[HSE06+D3(BJ)] LiH4PCO3 (P21/c), -2.4% uniaxial strain along [010]: computed band gap = 7.7 eV
[PET-OMat-S (machine-learned potential)] L12 NbRu3, uniaxially strained by +1.2% along [110]: volume = 15 A^3/atom
[HSE06+BSE] Ba3Sr2Nb4O15 (#156): lowest direct exciton binding energy = 0.599 eV, BSE refractive index at 589 nm = 2.272
[DFT (PBEsol)] Al6SbAs5 (#146) (remark: without LO-TO splitting): highest optical phonon frequency at Γ = 355 cm⁻¹